Ta$_{5}$Mo$_{3}$ (space group P4/mmm), neutral tantalum monovacancy (site 3 of 3), 32-atom supercell, Mo-rich conditions; r²SCAN+SOC (remark: doubtful: it includes the strain energy of another functional's geometry); ΔE$_{f}$: 4.14 eV
Y$_{2}$Pt$_{4}$NiGa$_{3}$ (space group C222), aluminum substituting for gallium (8-fold site), 1 of 9 replaced; GGA-PBEsol; substitution energy E$_{sub}$: -0.37 eV
BaSrIn$_{4}$P$_{4}$ (space group P2/m); r²SCAN; K$_{0}$: 55 GPa
MgZn$_{2}$Se$_{3}$ (space group I$\bar{4}$m2); HISS; calculated widest band gap in the vicinity of the Fermi level: 3.194 eV; calculated energy gap between occupied and unoccupied states: 3.194 eV
Ca$_{3}$Cu$_{7}$Zn$_{2}$ (space group R$\bar{3}$m); LDA (remark: doubtful: it includes the strain energy of another functional's geometry); E$_{f}$: -0.15 eV per atom
HgGa$_{4}$As$_{4}$Se (space group R3m), bromine substituting for selenium, 1 of 4 replaced; HSE (remark: doubtful: it includes the strain energy of another functional's geometry); substitution energy E$_{sub}$: 0.78 eV
Al2PAs (space group R-3m), (11-20) surface, 9.0 Å film; r²SCAN; average nearest-neighbour interatomic distance: 2.438 Å; distance between the top and bottom atomic planes of the slab: 7.925 Å; minimum nearest-neighbour distance: 2.321 Å
La5Si2Sb (space group Fmmm), neutral Sb-on-Si antisite (site 2 of 2), 32-atom cell, from the pure elements; MACE-MPA-0 (machine-learned potential); ΔE$_{f}$: -0.69 eV
Sr$_{3}$Al$_{2}$SnO$_{9}$ (space group P$\bar{3}$m1); SevenNet-0 (machine-learned potential); stiffness matrix element C44: 61.46 GPa; ν$_{H}$: 0.324
Si$_{4}$Ge$_{3}$Sn (space group Cmm2), neutral germanium monovacancy (next to 1 Ge, 2 Si and 1 Sn), 32-atom supercell; HSE; calculated energy gap between occupied and unoccupied states: 0.000 eV
lanthanum fluoride sulfide (space group P$\bar{6}$m2), (11$\bar{2}$0)-oriented surface, slab thickness = 12.3 Å; r²SCAN; electron affinity χ: 3.05 eV
In3Al2AsSb4 (space group I-4m2), (100) surface, 6.7 Å film; HSE; electron affinity χ: 4.50 eV
MnPd$_{4}$Al$_{5}$ (space group P4/mmm); PET-OMat-S (machine-learned potential); V/N: 14.3 Å^3/atom
Al3B5P5As3 (space group P3m1), Hg substituting for Al (site 2 of 3), 1 in 9; GGA-PBEsol; density of states within about 0.4 eV of the Fermi energy: 0.095 states/eV per atom
Nb$_{2}$AsP (space group C2), carbon substituting for phosphorus (site 2 of 2), 1 of 9 replaced; r²SCAN; substitution energy E$_{sub}$: 2.79 eV
CaMg$_{6}$Cu$_{6}$ (space group P6/mmm), neutral magnesium monovacancy (15-fold site), pure-element reservoirs, 39-atom supercell; r²SCAN (remark: doubtful); ΔE$_{f}$: 1.72 eV